Calculated properties

* RbHgF2Br [P21/m]: HISS calculated VBM–CBM gap 4.50 eV
* tetragonal yttrium hafnium phosphide (Y2HfP3) [#139], (100) face, 11.6 Å slab: r2SCAN+SOC calculated VBM–CBM gap 0.00 eV
* NbVO5 [P-1]: LC-ωPBE calculated VBM–CBM gap 8.47 eV
* trigonal hafnium carbide (Hf2C) [#164]: vdW-DF2 calculated VBM–CBM gap 0.00 eV
* cubic lead aluminum bismuth oxide (Pb2AlBiO6) [#225]: HSE (remark: doubtful: two programs disagree under PBEsol) calculated VBM–CBM gap 1.53 eV
* orthorhombic K2SiF2Br2Cl2 [#69]: GGA-PBEsol calculated VBM–CBM gap 3.64 eV
* Zr6N5 [C2/m]: HSE calculated VBM–CBM gap 0.00 eV
* orthorhombic indium bismuth selenide (In2BiSe) [#70]: HSE calculated VBM–CBM gap 0.00 eV
* orthorhombic intermetallic Ba2MgBi2 [#36], (110) face, 19.2 Å slab: mBEEF calculated VBM–CBM gap 0.76 eV
* tetragonal BaBiS2F [#129]: HSE calculated VBM–CBM gap 1.34 eV
* cubic intermetallic Ta6InSn [#200]: r2SCAN+rVV10 calculated VBM–CBM gap 0.00 eV
* intermetallic Pt3Ni, (100)-cut slab, ≈8 Å thick, Ni → W substitution at the outermost Ni sites: HISS calculated VBM–CBM gap 0.00 eV
* hexagonal intermetallic Ca3PtGa3Sn2 [#189], (10-10) face, 18.7 Å slab: r2SCAN+SOC calculated VBM–CBM gap 0.00 eV
* NiNbGe2 [P4/nmm], (100) surface, 11.0 Å film: HSE12s calculated VBM–CBM gap 0.00 eV
* rhombohedral intermetallic SrAg2Zn [#166]: HSE calculated VBM–CBM gap 0.00 eV
* trigonal magnesium lead tin selenide (MgPbSnSe3) [#156], (11-20) face, 4.1 Å slab: HSEsol calculated VBM–CBM gap 2.50 eV
* tetragonal ordered Ti2Mo0.5W0.5Cr3 [#139]: PBEsol+SOC calculated VBM–CBM gap 0.00 eV
* Sr2Co3O5 [Immm]: r²SCAN calculated VBM–CBM gap 0.00 eV
* monoclinic yttrium sulfide (YS2) [#14], (001) face, 15.4 Å slab: optB86b-vdW calculated VBM–CBM gap 1.17 eV
* tetragonal SrCu2SiS4 [#121]: HSE03 calculated VBM–CBM gap 2.41 eV [observed: SrCu2SiS4 (trigonal): band gap = 3.04 eV]
* rhombohedral bismuth indium oxide (BiInO3) [#161]: HSE12s calculated VBM–CBM gap 4.35 eV
* tetragonal magnesium manganese phosphide (MgMnP) [#129], (100) face, 7.4 Å slab: LDA calculated VBM–CBM gap 0.00 eV
* Cs2BiF6 [Fm-3m], (111) surface, 16.1 Å film: HSE calculated VBM–CBM gap 0.00 eV
* Ti2MoWCo6Pt6 [I-42m]: r²SCAN calculated VBM–CBM gap 0.00 eV
* BaPtZn [P-6m2], (11-20) surface, 17.5 Å film: r²SCAN calculated VBM–CBM gap 0.00 eV
* intermetallic TiAuZn2, (110)-cut slab, ≈9 Å thick, Zn → Mg substitution at the outermost Zn sites: r²SCAN calculated VBM–CBM gap 0.00 eV
* trigonal intermetallic Co4PdNi [#156], (11-20) face, 6.3 Å slab: GGA-PBEsol calculated VBM–CBM gap 0.00 eV
* orthorhombic Ag2AsS3 [#44]: HSE calculated VBM–CBM gap 0.00 eV
* rhombohedral Sc2SiTe [#166], (10-10) face, 5.7 Å slab: HSE calculated VBM–CBM gap 0.00 eV
* rhombohedral ordered Ba0.5Ca0.5F [#166], (11-20) face, 10.9 Å slab: HSEsol calculated VBM–CBM gap 0.00 eV
* orthorhombic intermetallic CaPtAl3 [#42]: OFR2 calculated VBM–CBM gap 0.00 eV
* Sc2PtPdGa4, (010) film, about 8 Å thick (on the ordered crystal's own axes): GGA-PBEsol calculated VBM–CBM gap 0.00 eV